1. Ca4Ir2Pt2C3N [Fmmm], on the lattice of Sr4Ir2Pt2C3N: PET-OMat-S (machine-learned potential) (remark: without LO-TO splitting) highest optical phonon frequency at Γ 923 1/cm